1. metal-ferroelectric-metal stack of (001)-oriented Pca2_1 Hf0.5Zr0.5O2 and Si-terminated CoSi2(001) at zero bias, 8 cation planes thick, ordered alloy, fluorite-type CoSi2 strained to fit the film, abrupt single-domain model, polarization counted from cubic fluorite, with 1 O added for each outermost cation at its top interface, at the bottom electrode: r2SCAN+rVV10 (remark: this method missed its lab check; the electrode is strained by up to 5.1%; an electrode reconstructed; includes any change in the interface's bonding) ferroelectric modulation of the electron barrier height (polarisation away from minus towards the electrode) -0.03 eV, effective electrode screening length (λ_eff) -0.002 angstrom
2. a shorted capacitor of polar (Pca21) Hf0.5Zr0.5O2 (001) between W(110) electrodes, 8 cation planes thick, ordered alloy, bcc W strained to fit the film, abrupt single-domain model, polarization counted from cubic fluorite, with 1/6 O added for each outermost cation at its top interface, at the bottom electrode: RPBE on r2SCAN+rVV10 geometries (remark: the same calculation in r2SCAN+rVV10 missed its lab check; includes any change in the interface's bonding) ferroelectric modulation of the electron barrier height (polarisation away from minus towards the electrode) -0.43 eV
3. short-circuited Mo(110)/HfO2(001)/Mo(110) capacitor with a polar Pca2_1 film, 8 cation planes thick, bcc Mo strained to fit the film, abrupt single-domain model, polarization counted from cubic fluorite, with 1/2 O added for each outermost cation at its top interface, at the top electrode: PBEsol with a finer k-mesh on r2SCAN+rVV10 geometries (remark: the same calculation in r2SCAN+rVV10 missed its lab check; includes any change in the interface's bonding) ferroelectric modulation of the electron barrier height (polarisation away from minus towards the electrode) 0.08 eV
4. short-circuited W(110)/HfO2(001)/W(110) capacitor with a polar Pca2_1 film, 8 cation planes thick, bcc W strained to fit the film, abrupt single-domain model, polarization counted from cubic fluorite, with 1/2 O removed for each outermost cation at its top interface, at the bottom electrode: LDA on r2SCAN+rVV10 geometries (remark: the same calculation in r2SCAN+rVV10 missed its lab check; includes any change in the interface's bonding) ferroelectric modulation of the electron barrier height (polarisation away from minus towards the electrode) -0.60 eV
5. a shorted capacitor of tetragonal (P4mm) PbZr0.5Ti0.5O3 (001) between TiC(001) electrodes, 17 cation planes thick, ending in PbO, ordered alloy, rock-salt TiC strained to fit the film, abrupt single-domain model: PBEsol with a finer k-mesh on r2SCAN+rVV10 geometries (remark: the same calculation in r2SCAN+rVV10 missed its lab check; the electrode is strained by up to 7.7%; a band edge is near the Fermi level in r2SCAN+rVV10, so carriers may spill into the film; includes any change in the interface's bonding) ferroelectric modulation of the electron barrier height (polarisation away from minus towards the electrode) 1.32 eV
6. a shorted capacitor of polar (Pca21) ZrO2 (111) between Ru(0001) electrodes, 6 cation planes thick, hcp Ru strained to fit the film, abrupt single-domain model, polarization counted from cubic fluorite, with 1/2 H added for each outermost cation at its top interface, at the top electrode: TASK on r2SCAN+rVV10 geometries (remark: the same calculation in r2SCAN+rVV10 missed its lab check; includes any change in the interface's bonding) ferroelectric modulation of the electron barrier height (polarisation away from minus towards the electrode) 0.03 eV
7. shorted ferroelectric capacitor with P4mm PbTiO3(001) meeting the terminal Ru plane of RuAl(001) at both interfaces, 16 cation planes thick, ending in TiO2 below and PbO above, CsCl-type RuAl strained to fit the film, abrupt single-domain model, at the top electrode: spin-polarized r2SCAN+rVV10 on geometries relaxed without spin (remark: the same calculation in r2SCAN+rVV10 missed its lab check; the electrode is strained by up to 8.0%; carriers spilled into the film in r2SCAN+rVV10, so barriers and fields reflect a pinned band edge, not the interface; includes any change in the interface's bonding) ferroelectric modulation of the electron barrier height (polarisation away from minus towards the electrode) -0.20 eV
8. ferroelectric o-phase (Pca21) Hf0.5Zr0.5O2 (001) layer between two grounded Ta-terminated TaN (111) contacts, 8 cation planes thick, ordered alloy, rock-salt TaN strained to fit the film, abrupt single-domain model, polarization counted from cubic fluorite, with 1 O removed for each outermost cation at its top interface, at the top electrode: LDA on r2SCAN+rVV10 geometries (remark: the same calculation in r2SCAN+rVV10 missed its lab check; an electrode reconstructed; includes any change in the interface's bonding) ferroelectric modulation of the electron barrier height (polarisation away from minus towards the electrode) 0.81 eV